[r2SCAN+U] tetragonal rubidium nickel fluoride Rb₂NiF₅ in P4/mmm, tetragonal: atomic volume = 18 Å³ per atom